B3LYP-D4/C-PCM with 12 explicit outer waters run on [Ni(C2H3N3)2(H2O)4]²⁺ complex in water, octahedral, triplet, ligand bound by 2 ring N, protonated at ring N ×2; ligand, in any protonation state: 1,2,4-triazole finished: mean Ni–N_ring bond distance = 2.065 angstrom, mean nickel–oxygen distance for inner-sphere water ligands = 2.126 angstrom, count of donated hydrogen bonds to outer-sphere water = 9, number of hydrogen bonds accepted from outer-sphere water molecules = 3